ordered MoAs1.75P0.25 [P3m1] by PET-OMAD-S (machine-learned potential) -> compression modulus 101 GPa
NaLiSe [F-43m] by PBEsol -> compression modulus 29 GPa
KF3 [R-3m] by PBEsol -> compression modulus 26 GPa
In3Ga2P4Sb [R3m] by PBEsol -> compression modulus 64 GPa
CoNi8 [I4/mmm] by PBEsol -> compression modulus 233 GPa
Ba2RuRhGe2 [P-4m2] by HSE06 (remark: doubtful: it relaxed to a cell whose proportions differ from the given one's by over 8%) -> compression modulus 24 GPa
Hf2BTe [R-3m] by PET-OMat-S (machine-learned potential) -> compression modulus 121 GPa
CsTlTeSe4 [Cm] by PBEsol -> compression modulus 18 GPa
Zn6Se5S [P31m] by PBEsol -> compression modulus 67 GPa
GaAl2B2P5 [Imm2] by PBEsol -> compression modulus 110 GPa
Hf2ZrCuN [P4/mmm] by PBEsol -> compression modulus 167 GPa
Ba2TlIO6 [R-3] by MACE-MPA-0 (machine-learned potential) -> compression modulus 71 GPa